Simulation summary

r²SCAN with spin–orbit coupling run on titanium diantimonide (No. 140), conduction electrons (remark: The undoped crystal's own electrons and holes change the coefficient by 10 μV/K or more up to 10²¹ per cm³ at 300 K, up to 10²¹ at 600 K and up to 10²¹ at 900 K, and the second set's often at heavier doping and lower temperature too. Those values hang on the overlap, and on giving electrons and holes the same relaxation time. HSE06 gives these bands no gap) finished: Seebeck coefficient at 900 K (doping 1e+18 per cm³) = -14 μV/K, Seebeck coefficient at 900 K (doping 1e+19 per cm³) = -15 μV/K, Seebeck coefficient at 900 K (doping 1e+20 per cm³) = -20 μV/K, Seebeck coefficient at 900 K (doping 1e+21 per cm³) = -56 μV/K